Calculated properties

With GGA-PBE, we obtain for Cd5S2SeTe2 (I-4m2) (-1.2% uniaxial strain parallel to [001]) a mean transverse strain of 0.476 %. With r²SCAN+rVV10, we obtain for Ge2InSbTe5 (P3m1) (+0.8% uniaxial strain parallel to [1-100]) a mean transverse strain of -0.284 %. With GGA-PBE, we obtain for CoNiSi4 (P4/mmm) (+1% uniaxial strain parallel to [001]) a mean transverse strain of -0.383 %. Calculations on magnesium tin nitride (R3m) (+2% uniaxial strain parallel to [0001]) with GGA-PBE yield a mean transverse strain of -0.331 %. Calculations on boron phosphide (P63/mmc) (+1% uniaxial strain parallel to [1-100]) with rev-vdW-DF2 yield a mean transverse strain of -0.132 %. With rev-vdW-DF2, we obtain for Cu2SSe (P3m1) (-1% uniaxial strain along [11-20]) a mean transverse strain of 0.353 %. Calculations on BaPbZr2O6 (P4/mmm) (-4.5% uniaxial strain parallel to [110]) with LDA yield a mean transverse strain of 1.395 %. Calculations on InAlO3 (R32) (+3% uniaxial strain parallel to [1-100]) with GGA-PBEsol yield a mean transverse strain of -0.934 %. With GGA-PBE, we obtain for Zr2OsCu (P4/mmm) (-1.6% uniaxial strain parallel to [110]) a mean transverse strain of 0.599 %. With GGA-PBEsol, we obtain for 14H-SiC (P3m1) (-1.6% uniaxial strain along [11-20]) a mean transverse strain of 0.240 %. Calculations on Sr5Bi3 (P63/mcm) (+2.25% uniaxial strain parallel to [1-100]) with GGA-PBEsol yield a mean transverse strain of -0.520 %. Calculations on beta-Sn (I41/amd) (-2.4% uniaxial strain along [110]) with GGA-PBE yield a mean transverse strain of 0.720 %. Calculations on HCdOCl (P63mc) (+2.4% uniaxial strain along [11-20]) with GGA-PBE yield a mean transverse strain of -0.911 %. With r²SCAN, we obtain for Zr4Al3C6 (P63/mmc) (-1% uniaxial strain parallel to [11-20]) a mean transverse strain of 0.206 %. With GGA-PBEsol, we obtain for Cd2ZnTe3 (I-4m2) (-2% uniaxial strain parallel to [001]) a mean transverse strain of 0.804 %. With GGA-PBE, we obtain for CoPt2Ni2Si4 (P3m1) (-1% uniaxial strain along [0001]) a mean transverse strain of 0.177 %.